r²SCAN+rVV10 run on SrMn2F6 [No. 162], (10-11)-oriented surface, 10.5 Å film finished: E_vac − E_VBM = 5.1 eV